First-principles data

Compound	Case	Functional	Remark	Segregation energy from a substitutional site in bulk Ir (negative if bound) [eV]
W in the symmetric tilt Σ3(112)/[1-10] GB of fcc Ir	solute on the Ir site 3.7 Å away from the interface plane, boundary area of 0.72 nm² per solute atom	DFT-r2SCAN	this method missed its lab check	0.18